DFT results

r²SCAN + T-matrix and Boltzmann transport predicts that Mn on Si's site in 4H-SiC (space group P63mc) (4H polytype, quasi-cubic (k) Si site, charge +1, 2 unpaired electrons, no free-carrier scattering, 1e20 defects/cm³) (remark: this method missed its lab check on dopants that give free carriers; the defect's scattering is probably a little low; leaves out scattering by the defect's spin or reorientation) has an average defect scattering rate of 2 THz phonons from the force-constant difference alone of 0.085 ns⁻¹, an average defect scattering rate of 3 THz phonons from the force-constant difference alone of 0.43 ns⁻¹, an average defect scattering rate of 4 THz phonons from the force-constant difference alone of 1.4 ns⁻¹, an average defect scattering rate of 6 THz phonons from the force-constant difference alone of 7.6 ns⁻¹, an average defect scattering rate of 8 THz phonons from the force-constant difference alone of 55 ns⁻¹ and an average defect scattering rate of 12 THz phonons from the force-constant difference alone of 43 ns⁻¹.
HSE06 (partly with r²SCAN force constants) + T-matrix and Boltzmann transport predicts that the point defect Mg(Ga) in monoclinic gallium oxide (octahedral Ga site, -1 charge state, free-carrier scattering neglected, defect concentration 1×10²⁰ cm⁻³) (remark: the same calculation in r2SCAN missed its lab check on dopants that give free carriers; the defect's scattering is probably a little low) has an average defect scattering rate of 1.5 THz phonons from the force-constant difference alone of 0.15 ns⁻¹, an average defect scattering rate of 2 THz phonons from the force-constant difference alone of 0.70 ns⁻¹, an average defect scattering rate of 3 THz phonons from the force-constant difference alone of 3.2 ns⁻¹, an average defect scattering rate of 4 THz phonons from the force-constant difference alone of 11 ns⁻¹ and an average defect scattering rate of 6 THz phonons from the force-constant difference alone of 17 ns⁻¹.